Computed values

| compound | case | method | remark | result |
|---|---|---|---|---|
| Pt on Si's site with added H near the interface of SiO2 on Si(001) (model 3) | 3.4 Å into the Si from interface 1 | hybrid DFT (HSE06) | one site in one model; the passivant doesn't stay bonded at the defect; not checked against measurements | trap energy E_T − E_V for the +1/0 transition, referenced to the Si valence band 0.31 eV; trap energy E_T − E_V for the 0/-1 transition, referenced to the Si valence band 0.40 eV |
| an O vacancy near the interface of HfO2/SiO2 on Si(001) (model 2) | 0.3 Å into the amorphous HfO2 from interface 3, the second interface of SiO2 with HfO2, at a site bonded to 3 Hf | TASK | one site in one model; one charge is only metastable; the defect moves or rebonds away from this site; not converged with the cell's size; a lower structure may be missing; the same calculation in HSE06 missed its lab check | trap energy E_T − E_V for the +2/+1 transition, referenced to the Si valence band 3.15 eV |
| interstitial H near the interface of ZrO2/SiO2 on Si(001) | 0.7 Å into the amorphous SiO2 from interface 2, the first interface of SiO2 with ZrO2, bonded to 1 O at charge +1, bonded to 2 Zr at charge -1 | HISS | one site in one model; its depth differs with its charge; the same calculation in HSE06 missed its lab check | trap energy E_T − E_V for the +1/-1 transition, referenced to the Si valence band 0.72 eV |
| vacant O site near the interface of the Hf0.5Zr0.5O2/SiO2 stack on the (001) face of Si | 1.1 Å into the amorphous Hf0.5Zr0.5O2 from interface 2, the first interface of SiO2 with Hf0.5Zr0.5O2, at a site bonded to 1 Hf + 2 Zr | TASK | one site in one model; a metastable level in HSE06; the same calculation in HSE06 missed its lab check | trap energy E_T − E_V for the +1/0 transition, referenced to the Si valence band 0.76 eV |
| a Si vacancy near the interface of Si2N2O on Si(001) | 0.9 Å into the Si from interface 1, at a site bonded to 2 N + 2 Si | HISS | one site in one model; one charge is only metastable; a nearby site is lower; a lower state of another sort isn't counted; includes a wider rearrangement of the stack; its rebonding leaves an atom further out short of a bond; not converged with the cell's size; the same calculation in HSE06 missed its lab check | trap energy E_T − E_V for the -2/-3 transition, referenced to the Si valence band 1.65 eV |
| O-vacancy center plus extra S in the near-interface region of the HfO2/Si(001) structure | 0.3 Å into the amorphous HfO2 from interface 1, the upper (001) face of Si against HfO2 | HISS | one site in one model; a metastable level in HSE06; the same calculation in HSE06 missed its lab check | trap energy E_T − E_V for the +1/0 transition, referenced to the Si valence band 0.35 eV |
| a Si vacancy near the interface of Al2O3 on Si(001) | 4.6 Å into the Si from interface 1, the upper (001) face of Si against Al2O3, at a site bonded to 4 Si | DFT (r2SCAN) | one site in one model; one charge is only metastable; a nearby site is lower; a lower state of another sort isn't counted; not converged with the cell's size; the same calculation in HSE06 missed its lab check | trap energy E_T − E_V for the +2/+1 transition, referenced to the Si valence band -0.34 eV |
| interstitial Si near the interface of Si4O5N2 on Si(001) | 1.6 Å into the Si from interface 1, bonded to 1 N + 1 O + 1 Si at charge +2, bonded to 2 Si at charge -1 | DFT (r2SCAN) | one site in one model; one charge is only metastable; the defect moves or rebonds away from this site; the same calculation in HSE06 missed its lab check | trap energy E_T − E_V for the +1/0 transition, referenced to the Si valence band -0.99 eV |